{"compound": "cubic LiZrPtGa", "space_group": "#216", "method": "PET-OMat-S (machine-learned potential)", "formation energy [eV per atom]": -0.8}